formula & system & method & remark & shortest C-N distance from the solute [Å] & Bader charge of the C solute [e] & Voronoi volume of the C solute [Å³] \\
\hline
C at the Ir(111)/β-Si3N4(0001) coincidence interface & most energetically favourable site, 1 impurity atom per 1.60 nm², cell matching 25:3, misorientation 30°, strain on Si3N4 3.2%/3.2% & r2SCAN meta-GGA & an idealized interface, with no sites tried inside the Si3N4 & 1.27 & 0.36 & 9.0 \\